Simulation summary

compound & space group & functional & remark & result \\
\hline
tetragonal SrNiSiN & P4/nmm & r2SCAN+rVV10 & - & density of states within about 0.2 eV of the Fermi level 0.326 states/eV per atom \\
IrPdGe4 & P4/mmm & SCAN & doubtful: it includes the strain energy of another functional's geometry & energy of formation -0.33 eV/atom \\
tetragonal TaV2Mo5 & I4/mmm & HISS & - & lowest optical phonon at the zone centre (negative if imaginary) 141.3 cm⁻¹ \\
monoclinic NaTl2InBr4 & P2/m & PET-MAD-S 1.6 (machine-learned potential) & - & lowest optical phonon at the zone centre (negative if imaginary) 22.96 cm⁻¹ \\